Mg6TiO8 (Fm-3m) by G0W0@r2SCAN, before the exciton => calculated band gap by G0W0, before the exciton 6.78 eV